Computed values

Formula  Functional  W-H distance (new bond in the first product) [Å]  W-H Mayer bond order (new bond in the first product)  Hirshfeld charge on the W in the first product [e]  Si-F distance (new bond in the second product) [Å]  Si-F Mayer bond order (new bond in the second product)  Hirshfeld charge on the Si in the second product [e]
WH(O)F3 + SiH4 → WH2(O)F2 + SiH3F (gas-phase ligand exchange)  ωB97X-D3(BJ)  1.69  0.95  0.80  1.61  1.06  0.43